First-principles data

We ran transition-state theory on HSE06-D3(BJ)//r2SCAN+rVV10 on the ligand transfer F* + GaCl3 → Cl* + GaFCl2, which hands Cl to a top Si atom (originally bonded to 3 O and 1 F) on α-cristobalite SiO₂(101) with 4.9 F atoms per nm² (1.63 nm² surface cell) (remark: r2SCAN+rVV10 missed its lab check on barriers; a higher saddle may lie on the way; the products lie above the transition state) and found that its log10 of the rate of crossing the barrier in s⁻¹ (from the gas at 1 Torr, per free site, 150 °C) is -8.5, its log10 of the rate of crossing the barrier in s⁻¹ (from the gas at 1 Torr, per free site, 250 °C) is -6.7, its log10 of the rate of crossing the barrier in s⁻¹ (from the gas at 1 Torr, per free site, 350 °C) is -5.5, its log10 of the rate constant of crossing the barrier in s⁻¹ (from the adsorbed state, 150 °C) is -2.9, its log10 of the rate constant of crossing the barrier in s⁻¹ (from the adsorbed state, 250 °C) is 0.0 and its log10 of the rate constant of crossing the barrier in s⁻¹ (from the adsorbed state, 350 °C) is 1.9.